DFT results

r²SCAN ΔSCF on r²SCAN+rVV10 geometries run on silanol-terminated SiO2 (α-cristobalite, (101) face) with 4.9 single ≡Si–OH sites per nm², C atom (in C9H22N3, which has no bond to the surface; bonded to 3 N) of reacted N,N'-diisopropyl-N'',N''-dimethylguanidine (turned into C9H22N3 (with H from the slab, with no bond to the surface)), at a coverage of 0.61/nm² (remark: its lab check passed, but had no case like this; other products may be lower) finished: core-level C 1s binding energy (from the vacuum level of the adsorbate-free surface, calibrated to one measured line) = 294.12 eV
HSE06 ΔSCF on r²SCAN+rVV10 geometries run on bare (0001) surface of α-Al2O3, C atom (in CH3; bonded to 3 H, and to Al of the surface) of reacted AlMe2(OiPr) (split into C4H10AlO (on Al and O) and CH3 (on Al)), at a coverage of 0.73/nm² (remark: its lab check passed, but had no case like this; other products may be lower) finished: core-level C 1s binding energy (from the vacuum level of the adsorbate-free surface, calibrated to one measured line) = 288.87 eV